{"compound": "model 2 of the SiO2/Si(001) interface", "system": "Si atom (bonded to 3 O at 1.62 to 1.64 Å and 1 Si at 2.41 Å; 0.2 Å into the Si from the interface) in a stack", "method": "r2SCAN ΔSCF on HSE06 geometries", "remark": "atoms' shifts narrowly missed their lab check; one small model of the interface; the frozen core made Si's shifts 12% too large in test molecules", "silicon 2p binding energy minus its average over the interior of the Si layer [eV]": 2.73}